Compound & Space group & Method & Result \\
\hline
Ba$_4$NpPu$_3$O$_{12}$ & No. 148 & r2SCAN+U & nearest neighbours (Pu–O) 2.23 Å; nearest neighbours (Np–O) 2.24 Å; nearest neighbours (Ba–O) 2.74 Å \\
BaIrAl9 & P63/mmc & DFT-r2SCAN & nearest neighbours (Ir–Al) 2.54 Å; nearest neighbours (Ba–Al) 3.41 Å \\
Na$_2$YGaI$_6$ & No. 146 & r2SCAN+rVV10 & nearest neighbours (Y–I) 3.02 Å; nearest neighbours (Na–I) 3.13 Å; nearest neighbours (Ga–I) 3.17 Å \\
Ta$_6$WFe$_5$ & No. 65 & DFT-r2SCAN & nearest neighbours (Ta–Fe) 2.63 Å; nearest neighbours (Ta–W) 2.70 Å \\
SrI$_2$·2H$_2$O & No. 15 & DFT-r2SCAN & nearest neighbours (O–H) 0.98 Å; nearest neighbours (H–I) 2.61 Å; nearest neighbours (Sr–O) 2.68 Å \\
Sc$_8$IrCu$_2$ & No. 12 & DFT-r2SCAN & nearest neighbours (Sc–Cu) 2.55 Å; nearest neighbours (Sc–Ir) 2.71 Å \\
Ti$_6$PdC$_4$ & No. 63 & DFT-r2SCAN & nearest neighbours (Ti–C) 2.07 Å; nearest neighbours (Ti–Pd) 2.50 Å \\
LaAg$_2$Bi$_2$ & No. 63 & r2SCAN+rVV10 & nearest neighbours (Ag–Ag) 2.82 Å; nearest neighbours (Ag–Bi) 2.95 Å; nearest neighbours (Bi–Bi) 3.25 Å; nearest neighbours (La–Bi) 3.36 Å \\